Calculated properties

When Hf3ZrO8 (P1, #1) is calculated with PBEsol, the electron band mass is 1.84 mₑ.
We ran LDA on a 2D sheet of In5GaSe5S (Cm, #8) (2 layers) and found that its electron band mass is 0.15 mₑ.
When Al2GaPAs2 (P1, #1) is calculated with r2SCAN (remark: doubtful), the electron band mass is 0.33 mₑ.
When ScTaO4 (Cmc2_1, #36) is calculated with r2SCAN (remark: doubtful), the electron band mass is 2.11 mₑ.
When a 2D sheet of In2SeS (P3m1, #156) (3 layers) is calculated with PBE+D3(BJ), the electron band mass is 0.16 mₑ.
We ran r2SCAN on Ge2SnSiO8 (Pmmm, #47) and found that its electron band mass is 0.27 mₑ.
We ran revPBE on Zr2Rh2BiSb (R3m) and found that its electron band mass is 1.68 mₑ.
We ran PBEsol+D3(BJ) on Sn2SiGeS4Se4 (C2) and found that its electron band mass is 0.28 mₑ.
When zircon-type ZrSiO4 is calculated with PBEsol (remark: doubtful), the electron band mass is 8.09 mₑ.
We ran PBE on Sc3InN4 (R-3m) (remark: doubtful) and found that its electron band mass is 0.44 mₑ.
We ran r2SCAN on Na3AgI4 (P-43m, #215) and found that its electron band mass is 0.34 mₑ.
When a sheet of GaTe (R3m) (3 layers) is calculated with r2SCAN+D3(BJ), the electron band mass is 0.26 mₑ.